DFT results

compound & space group & case & method & calculated smallest direct gap [eV] \\
\hline
SrAl2TiO6 & P4/mmm & lattice fixed to that of SrAl2ZrO6 & HSE03 & 1.452 \\